Formula, Case, Functional, Remark, Result
N on O's site in amorphous Ga-Zn oxide (Ga:Zn = 5:1), mean over sites, r²SCAN, "a learned potential made the glass; not checked against measurements, and a related check on crystals missed; the sites that gave a value needn't be typical", "energy change on filling the oxygen vacancy from ½N2 (charge +2 before and -1 after, Fermi level at the conduction band edge, negative if favourable) -1.46 eV"
Cl on O's site in amorphous In-Ga-Zn oxide (In:Ga:Zn = 1:1:2), "at an O site originally bonded to Zn at 1.98 Å, In at 2.11 Å, Zn at 2.13 Å, In at 2.21 Å", HSE06 (relaxed in HSE06), a learned potential made the glass; not checked against measurements; one site in one model; includes a lasting rearrangement of the glass, "energy change on filling the oxygen vacancy from ½Cl2 (charge +2 before and +1 after, Fermi level at the conduction band edge, negative if favourable) -2.11 eV"
N_O in amorphous Ga-Zn oxide (Ga:Zn = 2:1), "at an O site originally bonded to Ga at 1.80 Å, Ga at 1.84 Å, Zn at 2.13 Å", DD-PBE0, "a learned potential made the glass; not checked against measurements, and a related check on crystals missed; one site in one model", "energy change on filling the oxygen vacancy from ½N2 (charge 0 before and -1 after, Fermi level at the conduction band edge, negative if favourable) -0.59 eV; energy change on filling the oxygen vacancy from ½N2 (charge +2 before and -1 after, Fermi level at the conduction band edge, negative if favourable) -2.62 eV"